Simulation summary

crystal & space group & system & method & PBE band gap [eV] \\
\hline
Ba$_2$(BO$_3$)(NO$_3$) & Pmmn, No. 59 & compare: mixture & DFT-PBE & 1.40 \\
Th7Ni3As14 & Imm2 & compare: mixture & DFT-PBE & 0.00 \\
Sn3Ge2O10 & P21/c & compare: mixture & DFT-PBE & 1.07 \\
sodium vanadium tungsten oxide (NaVWO$_6$) & P3, No. 143 & compare: mixture & DFT-PBE & 2.97 \\